Simulation summary

Task: estimate the MEAM (force field) result for intermetallic CoCu [Fd-3m].
Answer: shear sound speed (polycrystalline) 2.781 km s⁻¹ and Debye temperature derived from elastic moduli 410.9 K

Task: estimate the HSE06@PBE result for CaAu2O4 (calcium gold oxide) [I41/a] (in the SrAu2O4 lattice).
Answer: calculated bandgap 3.19 eV